Zn2SeTe (#59) by PBEsol -> reflectance at 589 nm 38.87 %, refractive index at 589 nm 4.189, extinction coefficient at 589 nm 0.696, refractive index at 193 nm 1.148, extinction coefficient at 193 nm 1.766
C6H6O7 (#19), at 0.5 gigapascals by r²SCAN+D3(BJ) -> longest distance from O to its first shell of neighbours 1.425 Å, change in volume -2.356 %